Calculated properties

[a test of r²SCAN+rVV10's magnetic order (no splitting calculated)] AgCuF4 in P21/c, #14: average altermagnetic splitting ⟨ΔE⟩ from HSE06 = 0.000 eV